Computed values

Crystal  Symmetry  System  Functional  Remark  Result  observed
In2AlGaS6  R3  -  PET-OMat-S+D3(BJ) (machine-learned potential)  -  atomic volume 19.7 Å3/atom  -
cubic Al1 Co1 Cu1(110) surface  F-43m  5.8 Å film  DFT-LDA  -  N(E) within ~0.2 eV of EF 1.075 states/eV per atom; spin polarisation of the electronic states near the Fermi level -62.96 %; largest on-site spin moment 1.055 Bohr magnetons  -
tetragonal As1 Mo1(110) surface  I41md  5.9 Å film  GGA-PBE  -  calculated energy gap 0.00 eV  -
rhombohedral ordered In0.4Ga0.4Al0.2P  R3m  -  GGA-PBEsol  -  vt (polycrystal) 3.152 km/s; Debye temperature from elastic wave velocities 371.5 K  -
trigonal Al3 As5 Ga3 Sb1  P3m1  -  GGA-PBE  -  a 4.113 angstrom; unit cell dimension c 20.33 angstrom  -
orthorhombic Cl3 Fe1 K1(001) surface  Pnma  14.2 Å film  GGA-PBEsol  -  total magnetic moment per atom 0.80 μB/atom  -
trigonal Al2 Cu1 Ni1 Pt1(11-20) surface  P3m1  8.1 Å film  revPBE  doubtful: it includes the strain energy of another functional's geometry  surface formation energy 1.30 J/m^2  -
orthorhombic Mg3 S1 Se2  Cmc21  -  MACE-MPA-0 (machine-learned potential)  -  G_Hill 17.20 GPa; isotropic Young's modulus in the Voigt–Reuss–Hill (VRH) scheme 46.14 GPa; highest phonon frequency at q = 0 for the cell used in the calculation 311.6 1/cm; Hill-averaged Poisson ratio 0.341; speed of sound (longitudinal, polycrystalline) 5.037 km/s; vt (polycrystal) 2.473 km/s  -
ZrMoSe2Te2  Pm  -  r2SCAN+rVV10  -  enthalpy of formation -0.73 eV atom⁻¹  -
modderite (CoAs)  -  neutral arsenic monovacancy, 32-atom cell, As-rich  GGA-PBE  -  formation energy 1.67 eV  -
orthorhombic Ge1 Pd1 Pt1 Si1(100) surface  Pmn21  3.6 Å film  optB88-vdW  -  N(E) within ~0.2 eV of EF 0.548 states/eV per atom  -
rhombohedral ordered PbTe0.5S0.5(11-20) surface  R-3m  8.7 Å film  r²SCAN  -  ionization energy 4.88 eV  -
MoSeTe  P63mc  -  optB86b-vdW  -  me* 0.50 m0  -
rhombohedral Al2 O6 Sc1 Y1  R3  -  GGA-PBEsol  -  theoretical density 4.457 g/cm^3; average nearest-neighbor distance 1.974 angstrom; a 5.189 angstrom; unit cell dimension c 13.60 angstrom; avg. distance from Sc to its 6 NNs 2.086 angstrom; avg. distance from Y to its 6 NNs 2.285 angstrom  -
tetragonal ordered Sc0.5Al0.5N  P4/mmm  -  HSE  -  calculated maximum gap around the Fermi energy 1.813 eV; calculated HOMO-LUMO energy gap ΔEHL 1.813 eV  -
2H-InAs(10-10) surface  -  11.2 Å film  GGA-PBEsol  -  surface formation energy 0.47 J/m^2  InAs (F-43m): surface energy 0.43 J/m² (single crystal, (110) face, indentation)